DFT results

the (110) MoFePtNi surface in P4mm (film thickness 5.7 Å) was studied in GGA-PBE, where its mean density of states in a window of roughly ±0.2 eV centred on E_F equals 1.018 states/eV per atom, its spin polarization near E_F equals -32.28 % and its maximum local spin moment equals 3.036 Bohr magnetons.
Within GGA-PBEsol, the (010) surface of MoGeSi in P21/m (6.8 Å film) is found to have a mean density of states in a window of roughly ±0.2 eV centred on E_F of 0.368 states/eV per atom.
the (100) Ti2Cu surface in I4/mmm (film thickness 4.3 Å) was studied in r²SCAN, where its mean density of states in a window of roughly ±0.2 eV centred on E_F equals 1.312 states/eV per atom.
Within GGA-PBEsol, a (101)-oriented film of Th2Al (~11 Å thick) is found to have a mean density of states in a window of roughly ±0.2 eV centred on E_F of 1.281 states/eV per atom.
the (100) Au3CuSn4 surface in C2/m (film thickness 16.1 Å) was studied in LDA (remark: doubtful), where its mean density of states in a window of roughly ±0.2 eV centred on E_F equals 0.435 states/eV per atom.
the (110) α-Fe surface (film thickness 8.0 Å) was studied in GGA-PBE, where its mean density of states in a window of roughly ±0.2 eV centred on E_F equals 1.076 states/eV per atom and its maximum local spin moment equals 2.654 Bohr magnetons.
Within GGA-PBE, the (110) SrAg2 surface in Imma (film thickness 4.0 Å) is found to have a mean density of states in a window of roughly ±0.2 eV centred on E_F of 0.313 states/eV per atom.
Within optB88-vdW, a freestanding sheet of ordered W0.5Mo0.5Te2 in Pm (layer number N = 1) is found to have a mean density of states in a window of roughly ±0.2 eV centred on E_F of 0.188 states/eV per atom.
Within r²SCAN, the (001) surface of RuO2 in P42/mnm (4.6 Å film) is found to have a mean density of states in a window of roughly ±0.2 eV centred on E_F of 0.549 states/eV per atom.
MgAl in R-3m was studied in LDA, where its mean density of states in a window of roughly ±0.2 eV centred on E_F equals 0.409 states/eV per atom and its mean Fermi velocity ⟨v_F⟩ equals 12.03 10⁵ m/s.
Within GGA-PBE, the (010) BiVN2F2 surface in Cmmm (film thickness 11.3 Å) is found to have a mean density of states in a window of roughly ±0.2 eV centred on E_F of 0.544 states/eV per atom, a spin polarization near E_F of 47.26 % and a maximum local spin moment of 0.881 Bohr magnetons.
The (110) surface of LiNi2Sn in Fm-3m (6.4 Å film) was studied in GGA-PBE, where its mean density of states in a window of roughly ±0.2 eV centred on E_F equals 0.609 states/eV per atom.
CoNiCu2 in Pmmm was studied in GGA-PBEsol, where its mean density of states in a window of roughly ±0.2 eV centred on E_F equals 1.198 states/eV per atom, its mean Fermi velocity ⟨v_F⟩ equals 2.432 10⁵ m/s, its spin polarization near E_F equals -67.14 %, its polycrystalline shear modulus in the Voigt-Reuss-Hill approximation equals 71.37 GPa, its E_Hill equals 190.8 GPa and its maximum local spin moment equals 1.618 Bohr magnetons.
Within GGA-PBEsol, the (11-20) ZrVWC2 surface in R3m (film thickness 7.7 Å) is found to have a mean density of states in a window of roughly ±0.2 eV centred on E_F of 0.648 states/eV per atom.
the (11-20) NiSe surface in R3m (film thickness 14.8 Å) was studied in GGA-PBEsol, where its mean density of states in a window of roughly ±0.2 eV centred on E_F equals 0.502 states/eV per atom.
Within r²SCAN, the (110) CsCl-type LaHg surface in Pm-3m (film thickness 5.5 Å) is found to have a mean density of states in a window of roughly ±0.2 eV centred on E_F of 1.337 states/eV per atom.